1. Nb2Mo8CuPtAl4 [Cm]: vdW-DF3-opt1 (remark: doubtful: it includes the strain energy of another functional's geometry) energy of mixing from NbMo4CuAl2 and NbMo4PtAl2 in the Pm structure -9.637 meV/atom